formula & space group & case & theory & remark & result \\
\hline
intermetallic TaCo$_{2}$Ni & No. 119 & strained +1.5% in shear between [100] and [001] & HISS & - & average DOS within approximately ±0.2 eV of the Fermi level 0.305 states/eV per atom; spin polarisation of the electronic states near the Fermi level -22.77 %; maximum local spin moment 2.203 Bohr magnetons \\
Na2Hg2CaBi2 & R-3m & - & vdW-DF-C09 & - & average DOS within approximately ±0.2 eV of the Fermi level 0.326 states/eV per atom; stiffness matrix element C11 43.75 GPa; stiffness matrix element C12 48.76 GPa; stiffness matrix element C13 17.97 GPa; stiffness matrix element C33 44.35 GPa; stiffness matrix element C44 10.72 GPa \\
intermetallic TaAu$_{2}$ & No. 71 & - & LAK & - & average DOS within approximately ±0.2 eV of the Fermi level 0.341 states/eV per atom; avg. Fermi velocity v$_{F}$ 5.366 10⁵ m/s \\
D022 Pd$_{3}$In & - & uniaxial strain ∥ [100]: +3%, transverse dimensions constant & DFT (LDA) & - & average DOS within approximately ±0.2 eV of the Fermi level 0.441 states/eV per atom; avg. Fermi velocity v$_{F}$ 5.923 10⁵ m/s \\
HfFeAl5 & P4/mmm & - & rSCAN & doubtful: the average over energy may be far from the value at the Fermi level itself, and can even change the other way & average DOS within approximately ±0.2 eV of the Fermi level 0.365 states/eV per atom \\
intermetallic Co$_{3}$Pt$_{2}$ & No. 164 & biaxially strained by +1.5% in the (0001) plane & PBEsol+SOC & - & average DOS within approximately ±0.2 eV of the Fermi level 1.034 states/eV per atom; maximum local spin moment 1.824 Bohr magnetons; maximum on-site orbital magnetic moment (absolute value) 0.104 Bohr magnetons \\
titanium zirconium nitride TiZrN$_{2}$ & No. 187 & - & PBEsol+SOC & - & average DOS within approximately ±0.2 eV of the Fermi level 0.287 states/eV per atom; avg. Fermi velocity v$_{F}$ 4.166 10⁵ m/s \\
Sc2OsCu & P4/mmm & - & HSEsol & - & average DOS within approximately ±0.2 eV of the Fermi level 0.416 states/eV per atom; avg. Fermi velocity v$_{F}$ 6.145 10⁵ m/s; G$_{VRH}$ 59.16 GPa; Hill Young's modulus E$_{H}$ 152.3 GPa; stiffness matrix element C11 238.1 GPa; stiffness matrix element C12 78.85 GPa \\
moncheite (platinum ditelluride) & - & - & DFT-HSE06 & - & average DOS within approximately ±0.2 eV of the Fermi level 0.300 states/eV per atom; avg. Fermi velocity v$_{F}$ 5.523 10⁵ m/s \\
intermetallic BaCa$_{2}$Zn$_{2}$Ga$_{2}$ & No. 166 & - & DFT-r2SCAN & - & average DOS within approximately ±0.2 eV of the Fermi level 0.402 states/eV per atom \\
intermetallic V$_{2}$Au & No. 12 & +1% equibiaxial strain in (100), other strain components zero & DFT-r2SCAN & - & average DOS within approximately ±0.2 eV of the Fermi level 0.951 states/eV per atom; strain energy E$_{s}$ 3.553 meV atom⁻¹; mean in-plane stress (negative in compression) 3.800 GPa \\
MoTaS$_{2}$Se$_{2}$ & No. 187 & biaxially strained by +0.8% in the (0001) plane & r2SCAN+rVV10 & - & average DOS within approximately ±0.2 eV of the Fermi level 0.454 states/eV per atom \\
GdAuGe & P63/mmc & - & DFT-r2SCAN & - & average DOS within approximately ±0.2 eV of the Fermi level 0.303 states/eV per atom; spin polarisation of the electronic states near the Fermi level 71.31 %; maximum local spin moment 6.807 Bohr magnetons \\
intermetallic Mn$_{5}$Os & No. 38 & - & DFT-r2SCAN & - & average DOS within approximately ±0.2 eV of the Fermi level 1.162 states/eV per atom \\
vanadium chromium germanide V$_{3}$Cr$_{3}$Ge$_{2}$ & No. 25 & strained +4.5% in shear between [010] and [001] & SOGGA & - & average DOS within approximately ±0.2 eV of the Fermi level 0.488 states/eV per atom \\
intermetallic ScRhInAl$_{4}$ & No. 123 & - & DFT-PBEsol & - & average DOS within approximately ±0.2 eV of the Fermi level 0.289 states/eV per atom; G$_{VRH}$ 60.03 GPa; Hill Young's modulus E$_{H}$ 150.9 GPa; stiffness matrix element C11 204.6 GPa; stiffness matrix element C12 46.77 GPa; stiffness matrix element C13 59.52 GPa \\
Zn2ScPd3 & P4/mmm & - & BEEF-vdW & - & average DOS within approximately ±0.2 eV of the Fermi level 0.329 states/eV per atom \\
intermetallic Al$_{2}$Co$_{5}$Ni & No. 139 & - & BEEF-vdW & - & average DOS within approximately ±0.2 eV of the Fermi level 1.338 states/eV per atom; spin polarisation of the electronic states near the Fermi level -83.90 %; maximum local spin moment 1.383 Bohr magnetons \\
Mo$_{2}$Re$_{2}$FeCoGa$_{2}$ & No. 115 & - & BEEF-vdW & - & average DOS within approximately ±0.2 eV of the Fermi level 0.596 states/eV per atom; spin polarisation of the electronic states near the Fermi level 24.53 %; maximum local spin moment 0.858 Bohr magnetons \\
intermetallic Ti$_{2}$Ta$_{5}$ & No. 166 & under uniaxial strain of +1% in the [11$\bar{2}$0] direction & DFT-r2SCAN & - & average DOS within approximately ±0.2 eV of the Fermi level 1.591 states/eV per atom; strain energy E$_{s}$ 0.606 meV atom⁻¹; uniaxial stress (tension positive) 1.178 GPa \\
intermetallic Y$_{2}$NiPdGa & No. 44 & - & DFT-PBEsol & - & average DOS within approximately ±0.2 eV of the Fermi level 0.684 states/eV per atom \\
intermetallic FePt$_{4}$Ni$_{2}$Pd & No. 6 & - & DFT-r2SCAN & - & average DOS within approximately ±0.2 eV of the Fermi level 0.769 states/eV per atom; spin polarisation of the electronic states near the Fermi level -47.33 %; maximum local spin moment 3.343 Bohr magnetons \\
MgGa2 & I4/mmm & - & DFT-r2SCAN & - & average DOS within approximately ±0.2 eV of the Fermi level 0.347 states/eV per atom; G$_{VRH}$ 6.67 GPa; Hill Young's modulus E$_{H}$ 19.25 GPa; stiffness matrix element C11 84.83 GPa; stiffness matrix element C12 36.66 GPa; stiffness matrix element C13 39.49 GPa \\
intermetallic Ir$_{2}$Co$_{5}$ & No. 166 & - & EV93 & - & average DOS within approximately ±0.2 eV of the Fermi level 1.176 states/eV per atom; spin polarisation of the electronic states near the Fermi level -39.86 %; maximum local spin moment 1.802 Bohr magnetons \\